DFT results

Formula, Space group, Method, Maximum magnetic moment on an individual atom [Bohr magnetons], μ_0M_s [T], abs((N_↑ − N_↓)/(N_↑ + N_↓)) at EF [%], min(E_non-FM) − EFM [meV per magnetic atom], lab value
Pt3Cr, "Pm-3n, #223", DFT-PBE, 2.56, 0.00, 0.0, -105, "Pt3Cr (Cu3Au type, Pm-3m): saturation moment per atom = 0.545 μB (0 K, ordered state); Pt3Cr (Pm-3m): ordered moment = 2.22 μB (for Cr, 300 K, ordered alloy)"
BaNiH3, Pm-3m, DFT-r2SCAN, 0.14, 0.04, 8, 31, -